- ordered CdI0.5Cl2.5 [#5]: DFT-PBEsol (remark: doubtful) orientationally averaged effective hole mass (harmonic average) 8.689 m_0
- AlInBeSe3S [#1]: DFT-HSE06 orientationally averaged effective hole mass (harmonic average) 0.533 m_0, energy of mixing ΔE_mix (reference states: BeInAlSe4 and BeInAlS4, both in space group I-4) 3.336 meV/atom
- ordered Mg0.2Zn0.8Se0.2Te0.8 [#44]: DFT-r2SCAN orientationally averaged effective hole mass (harmonic average) 0.305 m_0
- Be7MgS5Se3 [#156]: r²SCAN+SOC orientationally averaged effective hole mass (harmonic average) 0.558 m_0
- Ag2GeS2Se [#36]: DFT-PBEsol (remark: doubtful: the gap is so narrow that the bands may be inverted) orientationally averaged effective hole mass (harmonic average) 0.723 m_0
- Sn3SrSe4 [#65]: DFT-HSE06 (remark: doubtful: the gap is so narrow that the bands may be inverted) orientationally averaged effective hole mass (harmonic average) 0.049 m_0
- SnAl2BaO6 [#164]: optB88-vdW orientationally averaged effective hole mass (harmonic average) 2.634 m_0
- Y2SSe2 [#166]: DFT (LDA) orientationally averaged effective hole mass (harmonic average) 0.843 m_0, VRH shear modulus G 18.97 GPa, isotropic Young's modulus in the Voigt–Reuss–Hill (VRH) scheme 48.43 GPa, elastic stiffness c11 100.6 GPa, elastic stiffness c12 25.65 GPa
- Hg2BeSe3 [#36]: HISS orientationally averaged effective hole mass (harmonic average) 0.281 m_0
- InYP2O8 [#119]: DFT-PBEsol orientationally averaged effective hole mass (harmonic average) 2.744 m_0, VRH shear modulus G 61.91 GPa, isotropic Young's modulus in the Voigt–Reuss–Hill (VRH) scheme 162.6 GPa, Γ-point frequency of the computational cell's topmost phonon branch 1042 cm-1, energy of mixing ΔE_mix (reference states: YPO4 and InPO4, both in space group I41/amd) 6.090 meV/atom, isotropic Poisson ratio (VRH) 0.313
- AuAlS2 [P63/mmc]: mBEEF orientationally averaged effective hole mass (harmonic average) 0.643 m_0
- BiKF4 [#141]: DFT-r2SCAN (remark: doubtful) orientationally averaged effective hole mass (harmonic average) 3.444 m_0
- B5N2P2As [Imm2]: DFT-PBEsol orientationally averaged effective hole mass (harmonic average) 0.272 m_0, VRH shear modulus G 177.6 GPa, isotropic Young's modulus in the Voigt–Reuss–Hill (VRH) scheme 415.8 GPa, isotropic Poisson ratio (VRH) 0.171, estimated Vickers hardness (empirical correlation) 26.82 GPa
- BiPbCsCl6 [#149]: DFT-PBEsol (remark: doubtful) orientationally averaged effective hole mass (harmonic average) 9.264 m_0
- K4Au4SeS3 [Pm]: DFT-r2SCAN orientationally averaged effective hole mass (harmonic average) 2.152 m_0, Γ-point frequency of the computational cell's topmost phonon branch 330.5 cm-1, energy of mixing ΔE_mix (reference states: KAuS and KAuSe, both in space group Pnma) 1.224 meV/atom
- Sc3Na2RbS6 [#8]: DFT-r2SCAN (remark: doubtful) orientationally averaged effective hole mass (harmonic average) 0.591 m_0
- Zn2BaCs2Se4 [#12]: DFT-r2SCAN (remark: doubtful) orientationally averaged effective hole mass (harmonic average) 1.017 m_0
- ordered MgSi0.5Ge0.5As2 [#82]: mBJ+SOC orientationally averaged effective hole mass (harmonic average) 0.296 m_0
- CdCa2Br6 [#12]: HLE17 orientationally averaged effective hole mass (harmonic average) 1.279 m_0
- SnPbSeS [#12]: DFT-HSE06 (remark: doubtful: the gap is so narrow that the bands may be inverted) orientationally averaged effective hole mass (harmonic average) 0.077 m_0
- SbAsO4 [#88]: DFT-r2SCAN orientationally averaged effective hole mass (harmonic average) 1.080 m_0
- CdLiRbSe2 [#119]: DFT (LDA) orientationally averaged effective hole mass (harmonic average) 0.391 m_0
- ordered ZrPtGe0.5Si0.5 [#160]: HLE17 orientationally averaged effective hole mass (harmonic average) 0.439 m_0
- BeCd3SeTe3 [R3m]: DFT-r2SCAN orientationally averaged effective hole mass (harmonic average) 0.259 m_0
- Cu2HgSiS2Se2 [Fmm2]: DFT-r2SCAN orientationally averaged effective hole mass (harmonic average) 0.390 m_0
- SnLi2Se3 [#44]: DFT (LDA) (remark: doubtful) orientationally averaged effective hole mass (harmonic average) 1.100 m_0
- SnTiBa2S6 [#148]: DFT-r2SCAN (remark: doubtful) orientationally averaged effective hole mass (harmonic average) 0.530 m_0
- Ag2MgBaTe2F2 [#99]: DFT-r2SCAN orientationally averaged effective hole mass (harmonic average) 0.587 m_0
- ordered Cs0.75Na0.25Au [#221]: r²SCAN-L orientationally averaged effective hole mass (harmonic average) 0.542 m_0
- PbCs2F6 [#164]: DFT-r2SCAN (remark: doubtful) orientationally averaged effective hole mass (harmonic average) 8.391 m_0
- NaBC [P-6m2]: DFT (LDA) orientationally averaged effective hole mass (harmonic average) 0.356 m_0
- ordered MgSn0.5Si0.5O3 [#146]: PBEsol+D3(BJ) (remark: doubtful) orientationally averaged effective hole mass (harmonic average) 2.085 m_0